{"compound": "Na3Cu3P2Se2S6", "space_group": "P1", "method": "optB88-vdW", "remark": "doubtful", "hole effective mass (harmonic mean over directions) [m_e]": 1.293}